First-principles data

HfI4 adsorbed on a full inhibitor layer of butylphosphonic acid (bound by BuPO3H2 + OH* → PC4H10O3* + H2O; 3.4 per nm²), less one molecule per cell, on a-SiO2 (4.1 OH/nm²) (simulation cell cross-section 1.45 nm²) was studied in ωB97M-V//r²SCAN+rVV10 (remark: not checked against measurements; one patch of a glass that a learned potential made; the slab has a lower form), where its molecular adsorption energy (negative if bound) equals -2.63 eV. (cyclopentadienyl)tris(dimethylamido)hafnium adsorbed on a full inhibitor layer of 1-hexyne (bound by BuCCH → C6H9* + ½ H2; 5.4 per nm²) on bare W(110) (1.48 nm² cell) was studied in r²SCAN+rVV10 (remark: not checked against measurements), where its molecular adsorption energy (negative if bound) equals -0.64 eV. Tetrakis(dimethylamido)hafnium adsorbed on a full inhibitor layer of trimethoxy(propyl)silane (bound by Si(nPr)(OMe)3 + H* → SiC5H13O2* + CH4O; 1.8 per nm²), less one molecule per cell, on TiN(111) + 1 ML O (next-layer N sites) + 1/3 ML H (on O) (simulation cell cross-section 1.62 nm²) was studied in optB88-vdW//r²SCAN+rVV10 (remark: not checked against measurements), where its molecular adsorption energy (negative if bound) equals -1.30 eV. Tricarbonyl(2,3-dimethylbutadiene)ruthenium adsorbed on a full inhibitor layer of butanal (bound by butanal → C4H7O* + ½ H2; 3.8 per nm²), less one molecule per cell, on Ru(0001) (clean surface) (simulation cell cross-section 1.57 nm²) was studied in rev-vdW-DF2//r²SCAN+rVV10 (remark: not checked against measurements; it binds more strongly between the inhibitors), where its molecular adsorption energy (negative if bound) equals -0.70 eV. Within HSE06-D3(BJ)//r²SCAN+rVV10, tricarbonyl(2,3-dimethylbutadiene)ruthenium adsorbed on OH/NH-covered β-Si3N4(0001), with 6.0 OH nm⁻² and 6.0 NH nm⁻² (simulation cell cross-section 1.50 nm²) (remark: not checked against measurements; the slab has a lower form) is found to have a molecular adsorption energy (negative if bound) of -0.68 eV. Within optB88-vdW//r²SCAN+rVV10, tetrakis(dimethylamido)hafnium adsorbed on a full inhibitor layer of methanethiol (bound by MeSH → CH3S* + ½ H2; 6.1 per nm²), less one molecule per cell, on Cu(111) (clean surface) (simulation cell cross-section 1.48 nm²) (remark: not checked against measurements; the inhibitors move aside, over an unknown barrier) is found to have a molecular adsorption energy (negative if bound) of -0.64 eV. BCl3 adsorbed on a-HfO2 (6.7 OH/nm²) (simulation cell cross-section 1.19 nm²) was studied in rev-vdW-DF2//r²SCAN+rVV10 (remark: not checked against measurements; includes a surface proton's move; one patch of a glass that a learned potential made), where its molecular adsorption energy (negative if bound) equals -1.99 eV. Within r²SCAN+rVV10, trimethylgallium adsorbed on a full inhibitor layer of aniline (bound by aniline + OH* → C6H6N* + H2O; 4.5 per nm²) on a-Al2O3 (7.2 OH/nm²) (simulation cell cross-section 1.11 nm²) (remark: not checked against measurements; one patch of a glass that a learned potential made; the slab has a lower form) is found to have a molecular adsorption energy (negative if bound) of -0.42 eV. MoCl5 adsorbed on a full inhibitor layer of acetic acid (bound by AcOH + OH* → C2H3O2* + H2O; 4.1 per nm²), less one molecule per cell, on a-TiO2 (4.1 OH/nm²) (simulation cell cross-section 1.46 nm²) was studied in optB88-vdW//r²SCAN+rVV10 (remark: not checked against measurements; one patch of a glass that a learned potential made), where its molecular adsorption energy (negative if bound) equals -1.25 eV. MoO2Cl2 adsorbed on a full inhibitor layer of butyl(dimethylamino)dimethylsilane (bound by SiMe2(nBu)(NMe2) → SiC8H20N* + ½ H2; 2.0 per nm²), less one molecule per cell, on Mo(110) (clean surface) (simulation cell cross-section 1.54 nm²) was studied in optB88-vdW//r²SCAN+rVV10 (remark: not checked against measurements), where its molecular adsorption energy (negative if bound) equals -4.67 eV.